Li3Te2 in P4/nmm | DFT-r2SCAN | magnetization M: 0.00 μB/atom
Ba2HfReN5 in Pnma | DFT-r2SCAN | magnetization M: 0.00 μB/atom
Cr3Sb in Pm-3n | DFT-r2SCAN | magnetization M: 0.00 μB/atom
YNi2 in Fd-3m | DFT-r2SCAN | magnetization M: 0.00 μB/atom
NaBa2B17C in P4mm | DFT-r2SCAN | magnetization M: 0.00 μB/atom
InGa3N4 in Pmn21 | DFT-r2SCAN | magnetization M: 0.00 μB/atom
Mo2SiO7 in P4/mbm, no. 127 | r2SCAN+rVV10 | magnetization M: 0.20 μB/atom
Pt2TiSc in P21/m, no. 11 | DFT-r2SCAN | magnetization M: 0.00 μB/atom
Ru2AuYO6 in Aea2, no. 41 | DFT-r2SCAN | magnetization M: 0.00 μB/atom
ZnCdNa2Br4 in I-42m, no. 121 | DFT-r2SCAN | magnetization M: 0.00 μB/atom
CoPd2ZrO6 in Cm | r2SCAN+U | magnetization M: 0.00 μB/atom
CrTmGe in Pnma, no. 62 | DFT-r2SCAN (remark: 4f moments left out) | magnetization M: 0.00 μB/atom
IrV6Si in Pm-3, no. 200 | revTPSS | magnetization M: 0.00 μB/atom
LiAgFeNbO5 in Cmc21 | DFT-r2SCAN | magnetization M: 0.00 μB/atom
Pd3NiSe in P21, no. 4 | DFT-r2SCAN (remark: the magnetic order is undecided) | magnetization M: 0.02 μB/atom
Rh3CoO6 in R-3m, no. 166 | r2SCAN+U (remark: the magnetic order is undecided) | magnetization M: 0.35 μB/atom